Calculations on a surface Co atom (bonded to 9 Co, and to 2 C of the adsorbate; 0.1 Å above the adsorbate-free surface's top heavy atom) beside intact adsorbed aniline on pristine cobalt (0001) substrate (coverage 1.19 per nm²) with r²SCAN ΔSCF on r²SCAN+rVV10 geometries (remark: its lab check passed, but had no case like this; about the mean of a spin-split line) yield a binding energy offset of the cobalt 2p3/2 photoemission peak from the substrate's own peak of -0.07 eV, an initial-state contribution to the Co 2p3/2 core-level shift relative to the substrate peak of -0.10 eV and a final-state contribution to the Co 2p3/2 core-level shift relative to the substrate peak of 0.03 eV.